Calculated properties

crystal; space group; system; method; remark; result
C12H8AgN5O3; C2; under 4.5 GPa pressure; r2SCAN+rVV10; -; calculated smallest direct gap 1.563 eV
Zr3Pt2Ni; P2_1/m; -; HSE06; -; E_form -0.98 eV atom⁻¹
Fe5SbAs3; Imm2; under +6.75% shear between [001] and [100]; PBEsol; -; magnetization M 0.76 μ_B/atom
TiMoTaSe6; P3m1; -; rVV10; -; E_form -0.71 eV atom⁻¹
Nb3Ta7; C2/m; -; r2SCAN; -; average volume per atom 18.1 Å³ per atom
2H-YCuO2; -; (0001) biaxial strain, ε = -3%; HSE06; -; "calculated smallest direct gap 4.130 eV; median ħω of optical transitions 9.156 eV; elastic strain energy 19.61 meV atom⁻¹; average in-plane stress (tensile positive) -6.817 GPa"
VWMoSe6; P3m1; -; PBEsol; doubtful: it includes the strain energy of another functional's geometry; E_form -0.64 eV atom⁻¹
La4Au3Li; Pmm2; -; SevenNet-0 (machine-learned potential); -; "G_VRH 7.15 GPa; Hill-averaged Young's modulus 20.52 GPa; Voigt-Reuss-Hill Poisson ratio ν_VRH 0.434; polycrystalline longitudinal sound velocity 2.695 km s⁻¹; polycrystalline transverse sound velocity 0.921 km s⁻¹; Θ_D (elastic) 102.2 K"
Fe5Pt4Ni; Pmmm; -; HSE06; doubtful: it includes the strain energy of another functional's geometry; E_form -0.43 eV atom⁻¹
Ba2PbS3; P-3m1; -; HSE06; -; average volume per atom 30.7 Å³ per atom
Sn3Si3C4Ge2; P3m1; under 1 GPa pressure; PBEsol; -; D(E) averaged from about 0.4 eV below to about 0.4 eV above E_F 0.138 states/eV per atom
AlMo5; Cmmm; -; r2SCAN; -; "unit cell dimension a 4.428 Å; unit-cell parameter b 9.399 Å; c-axis length 4.458 Å; ρ 9.070 g/cm^3; mean distance to the closest neighbouring atom 2.678 Å; shortest Mo–X distance (X in the first shell) 2.632 Å"
CoNiAl2; Fm-3m; -; GAM; doubtful; average Fermi velocity 4.333 10⁵ m/s
Cu4SiGeTe6; Cm; (100) biaxial strain, ε = -2.4%; HSE12s; -; "D(E) averaged from about 0.4 eV below to about 0.4 eV above E_F 0.092 states/eV per atom; elastic strain energy 10.86 meV atom⁻¹; average in-plane stress (tensile positive) -2.763 GPa"
sodium hydrosulfide; P2_1/m; -; HSE06; -; Θ_D (elastic) 283.4 K
YTaN2O; Pmc2_1; -; HSE06; -; average volume per atom 13.0 Å³ per atom